rev-vdW-DF2//r2SCAN+rVV10 gives the ligand transfer O* + Hhfac → O-H* + hfac*, which hands hfac to a top Zr atom (originally bonded to 6 O) on unmodified (-111) face of monoclinic-phase ZrO₂ (1.33 nm² slab cell) (remark: not checked against measurements) a product energy with respect to the separated reactants of -2.03 eV and a reaction energy (from the separated reactants to the product, in the surface's lowest form found) of -2.51 eV.

CCSD(T)//ωB97X-D3(BJ) gives the production of CF₃⁻ plus SiF by dissociative attachment of a free electron to vapor-phase Si(CF₃)F (remark: not checked against measurements) a minimum energy thermochemically required for the reaction at 0 K of 1.27 eV.

r2SCAN meta-GGA predicts that interstitial Re in amorphous WN (inserted into the largest voids, then relaxed, average over sites) (remark: not checked against measurements; a learned potential made the glass; the glass settled further at some sites) has a solution energy referenced to bulk Re of 0.94 eV.

ωB97M-V//ωB97X-D3(BJ) predicts that the product complex of the gas-phase silylation IrCp(CO)2 + SiH4 → Ir(SiH3)(CO)2 + CpH (singlet) (remark: not checked against measurements) has a H − H(separated reactants) at 298 K of -30.2 kJ/mol.

HSE06 on r2SCAN geometries predicts that an O atom (bonded to 1 In and 2 Zn; 3.36 Å from the defect) at interstitial H (charge +1; as a hydroxyl; nearest metals Zn at 2.5 Å, Zn at 2.5 Å, Zn at 2.5 Å, Ga at 3.2 Å and Ga at 3.2 Å) in amorphous In-Ga-Zn oxide (In:Ga:Zn = 1:2:1) (remark: such values missed their lab check; a learned potential made the glass) has a nuclear quadrupole coupling constant C_Q of ¹⁷O of 4.45 MHz.

r2SCAN meta-GGA gives Ni on Si's site in diamond cubic Si [Fd-3m] (in its lowest form at each charge) a trace of the relaxation volume tensor for q = +1, EF at the VBM of -6.6 Å3, a relaxation volume of the defect with charge +1, electron chemical potential at the CBM of -9.4 Å3, a minimum dE_f/dε over defect orientations for biaxial tensile strain in the (001) plane, q = +1, EF at the VBM of 12 meV/%, a biaxial strain coefficient of the defect formation energy ((001) plane, tensile positive), highest value over all orientations, charge state +1, Fermi energy at the valence-band edge of 70 meV/%, a strain sensitivity of the defect formation energy under [110] uniaxial tensile stress, signed minimum over orientations (q = +1, Fermi level at VBM) of -38 meV/% and a strain coefficient of the formation energy (tension positive) for uniaxial loading along [110] with free lateral relaxation, most positive over orientations, charge +1, Fermi level at EV of 49 meV/%.

rev-vdW-DF2 on r2SCAN+rVV10 geometries gives one He atom in non-crystalline HfO₂ (lowest-energy interstitial site of one cell, centre 2.13 Å from the nearest pristine host atom, shortest contact with the host He···O 2.24 Å) (remark: not checked against measurements; a learned potential made the glass) an E_sol (vs. free gas, < 0 if bound) of 0.69 eV.

LAK on r2SCAN geometries gives an O vacancy holding one H (charge 0; as H on metal; the missing O was bonded to 4 Zn; nearest metals Zn at 1.7 Å, Zn at 2.1 Å, Zn at 2.2 Å, Zn at 2.7 Å and Ga at 3.2 Å) in amorphous Ga-Zn oxide (Ga:Zn = 1:5) (remark: not checked against measurements; a learned potential made the glass; it may ionize in a larger cell; this form is never the stable one in HSE06) an rms EPR linewidth ΔB_rms (whole pattern, In, Ga and H hyperfine structure) of 2.8 mT, a standard deviation σ of the entire In, Ga and H hyperfine pattern in ESR after removing the nucleus with the largest contribution of 1.6 mT and an unpaired-spin participation ratio relative to the cell size (about 150 atoms) of 0.059.

HISS predicts that an N vacancy in the near-interface region of Si₃N₄ on polar-face GaN (5.3 Å inside the a-Si₃N₄ layer, measured from interface 2 with the N-face (000-1) of GaN, site bonded to 3 Si atoms) (remark: one site in one model; includes a wider rearrangement of the stack; the defect moves or rebonds away from this site; not converged with the cell's size; the same calculation in HSE06 missed its lab check) has a (+3/+1) charge transition level above the VBM of GaN of 1.89 eV.

r2SCAN ΔSCF on r2SCAN+rVV10 geometries predicts that a surface Ru atom (bonded to 2 H and 9 Ru, and to O of the adsorbate; level with the adsorbate-free surface's top heavy atom; one of 3 alike) beside intact adsorbed O2 on H/Ru(0001) (1 ML, fcc hollow) (surface concentration Γ = 0.99 nm⁻²) (remark: at best metastable, as a reacted form is lower; a bond of the surface opens) has an EB(Ru 3d5/2) (EF = 0, calibrated to one experimental line) of 279.97 eV, an EB(Ru 3d5/2) − EB(substrate Ru 3d5/2) of -0.02 eV, a Ru 3d5/2 initial-state shift vs. the substrate line of 0.01 eV and a final-state (screening) contribution to the Ru 3d5/2 binding energy shift from the substrate line of -0.03 eV.

r2SCAN meta-GGA gives an In atom (neighbours O at 2.05, 2.13, 2.14, 2.21, 2.34 and 2.41 Å; nearest metal In at 3.09 Å; 5.46 Å from the defect) at an O vacancy (charge +1; the missing O was bonded to 2 In and 1 Ga; nearest metals Ga at 1.9 Å, In at 2.1 Å, In at 2.7 Å, Ga at 3.5 Å and Ga at 3.5 Å) in amorphous InGaO_x (In/Ga = 1/2) (remark: a learned potential made the glass; this form is never the stable one in HSE06) a site-projected s spin magnetisation (PAW sphere) of 0.001 electrons, a l = 1 projected spin population in the atom's PAW augmentation sphere of 0.001 electrons and a l = 2 spin population in the atom's PAW augmentation sphere of 0.001 electrons.

HSE06 (partly with r2SCAN force constants) + T-matrix and Boltzmann transport predicts that magnesium incorporated on the silicon sublattice in 4H-SiC (4H, Si(k) site, q = -2, defect concentration 1×10²⁰ cm⁻³, free-carrier scattering neglected, directionally averaged) (remark: the same calculation in r2SCAN missed its lab check on dopants that give free carriers; the defect's scattering is probably a little low) has a phonon thermal conductivity at 300 K with defect-induced force-constant changes but no mass difference of 307 W/(m K).